Computed values

PBEsol predicts that Sr2MnFeO6 in P4/mmm (+1.5% biaxial strain in the (001) plane) has a relative change in the (001) interplanar spacing of -1.006 %.
PBEsol gives InYN2 in No. 123 (under biaxial strain of +1% in the (001) plane) a relative change in the (001) interplanar spacing of -0.650 %.
PBE predicts that TiZrBa2O6 in No. 123 (under biaxial strain of -1% in the (001) plane) has a relative change in the (001) interplanar spacing of 0.658 %.
PBEsol predicts that SrBaSi4 in No. 119 (under biaxial strain of -0.75% in the (001) plane) has a relative change in the (001) interplanar spacing of 0.270 %.
PBEsol predicts that Al4Co15 in No. 123 (under biaxial strain of -3% in the (001) plane) has a relative change in the (001) interplanar spacing of 5.388 %.
PBEsol predicts that Al4AsSb3 in No. 121 (under biaxial strain of -2.4% in the (001) plane) has a relative change in the (001) interplanar spacing of 2.384 %.
PBE gives Mg2Cu5 in I4/mmm (+3% biaxial strain in the (001) plane) a relative change in the (001) interplanar spacing of -3.873 %.
PBEsol gives CsGaRe2O6 in P4/mmm (-1% biaxial strain in the (001) plane) a relative change in the (001) interplanar spacing of 0.383 %.
PBEsol predicts that HfZrO4 in P-4m2 (+1% biaxial strain in the (001) plane) has a relative change in the (001) interplanar spacing of -0.397 %.
PBEsol predicts that InSc2Y2N5 in No. 139 (under biaxial strain of -1.6% in the (001) plane) has a relative change in the (001) interplanar spacing of 1.022 %.
PBEsol gives GaInMn6N2 in No. 123 (under biaxial strain of -4.5% in the (001) plane) a relative change in the (001) interplanar spacing of 3.872 %.
PBE gives Pb2AlTaO6 in P4/mmm (-0.5% biaxial strain in the (001) plane) a relative change in the (001) interplanar spacing of 0.428 %.
PBE gives CuAu-ordered Ga2AsP (under biaxial strain of +1% in the (001) plane) a relative change in the (001) interplanar spacing of -0.832 %.
PBEsol predicts that Co3Rh3MoTi in No. 99 (under biaxial strain of -0.8% in the (001) plane) has a relative change in the (001) interplanar spacing of 0.769 %.
PBEsol gives CoIn3 in P42/mnm (+1.5% biaxial strain in the (001) plane) a relative change in the (001) interplanar spacing of -1.458 %.
PBEsol gives tetragonal TiSrO3 in No. 140 (under biaxial strain of +1.5% in the (001) plane) a relative change in the (001) interplanar spacing of -0.968 %.
PBEsol predicts that MgPbBi2 in P4/mmm (+1.2% biaxial strain in the (001) plane) has a relative change in the (001) interplanar spacing of -1.070 %.
PBEsol predicts that CoLa2O4 in No. 139 (under biaxial strain of +2% in the (001) plane) has a relative change in the (001) interplanar spacing of -1.615 %.
PBEsol gives Mo2N in No. 141 (under biaxial strain of +2.4% in the (001) plane) a relative change in the (001) interplanar spacing of -2.450 %.
PBEsol gives Gd2SiMoO8 in No. 82 (under biaxial strain of +0.75% in the (001) plane) a relative change in the (001) interplanar spacing of -0.631 %.
PBEsol gives Zr2HfGeO8 in No. 82 (under biaxial strain of -1% in the (001) plane) a relative change in the (001) interplanar spacing of 0.705 %.
PBEsol predicts that BiMg14LiO16 in No. 123 (under biaxial strain of -2% in the (001) plane) has a relative change in the (001) interplanar spacing of 1.385 %.
PBEsol gives CuInW2O8 in C2/c (+1% biaxial strain in the (001) plane) a relative change in the (001) interplanar spacing of -0.788 %.
PBEsol predicts that Ag2MgSiS4 in No. 82 (under biaxial strain of +4.5% in the (001) plane) has a relative change in the (001) interplanar spacing of -6.719 %.